Calculated properties

Within LDA, tetragonal SrRu₂GeAs (I4mm, #107) is found to have a DOS near EF (about ±0.4 eV) of 0.478 states/eV per atom.
tetragonal Rh₆CuNiAl₄ (I4/mmm, #139) was studied in PBEsol, where its DOS near EF (about ±0.4 eV) equals 0.710 states/eV per atom, its spin polarisation in the vicinity of the Fermi level equals -26.27 %, its G_Hill equals 101.8 GPa, its Hill Young's modulus EH equals 264.2 GPa, its maximum zone-centre vibrational frequency of the computational cell equals 372.3 cm-1 and its highest spin magnetic moment among all atomic sites equals 0.909 Bohr magnetons.
monoclinic Sr₄Sn₂Si₃Ge (Cm, #8) was studied in r2SCAN, where its DOS near EF (about ±0.4 eV) equals 0.348 states/eV per atom, its maximum zone-centre vibrational frequency of the computational cell equals 412.3 cm-1 and its excess enthalpy over a mechanical mixture of Cmmm Sr₂SnGe₂ and Cmmm Sr₂SnSi₂ equals 0.310 meV atom⁻¹.
monoclinic Sr₂Zn₃CdGe₂Si₂ (C2, #5) was studied in r2SCAN, where its DOS near EF (about ±0.4 eV) equals 0.188 states/eV per atom and its maximum zone-centre vibrational frequency of the computational cell equals 338.6 cm-1.
Within r2SCAN, orthorhombic IrPb (Cmcm, #63) is found to have a DOS near EF (about ±0.4 eV) of 0.544 states/eV per atom and a maximum zone-centre vibrational frequency of the computational cell of 165.1 cm-1.
Within r2SCAN, tetragonal Ba₂Ca₆Zn₃Ag (I4mm, #107) is found to have a DOS near EF (about ±0.4 eV) of 0.823 states/eV per atom, a maximum zone-centre vibrational frequency of the computational cell of 183.1 cm-1 and an excess enthalpy over a mechanical mixture of P4mm BaCa₃Zn₂ and P4mm BaCa₃Ag₂ of 1.082 meV atom⁻¹.
Within r2SCAN-L, MoSSe (Pnma) is found to have a DOS near EF (about ±0.4 eV) of 0.440 states/eV per atom.
Within r2SCAN+rVV10, orthorhombic Y₂Mn₃RuSi₄ (C222, #21) is found to have a DOS near EF (about ±0.4 eV) of 0.482 states/eV per atom, a spin polarisation in the vicinity of the Fermi level of -10.04 %, a highest spin magnetic moment among all atomic sites of 2.881 Bohr magnetons and an excess enthalpy over a mechanical mixture of I4/mmm YMn₂Si₂ and I4/mmm YRu₂Si₂ of -6.609 meV atom⁻¹.